First-principles data

near-interface N_O in an a-SiO2/a-InGaZnO4 stack (1.3 Å into the amorphous InGaZnO4 from interface 1, at a site bonded to 1 Ga + 2 In) was studied in TASK (remark: one site in one model; includes a wider rearrangement of the stack; a lower state of another sort isn't counted; not converged with the cell's size; an unsure charge correction; the same calculation in HSE06 missed its lab check), where its effective correlation energy U for defect charge q = +4 equals 0.63 eV.
Within one-shot HSE06 on r2SCAN+rVV10 orbitals and geometries, an unsupported (100) thin film of β-phase (C2/m) Ga2O3 with a thickness of 6 cation layers (indexed on a 12.2 × 3.0 × 5.8 Å cell, 2×1 cell, with 5 H2O taken up on each face per 35 Å² cell) (remark: not checked against measurements) is found to have a formation energy relative to the bulk β (C2/m) phase and gas-phase H2O at 0 K of -129.8 meV per cation.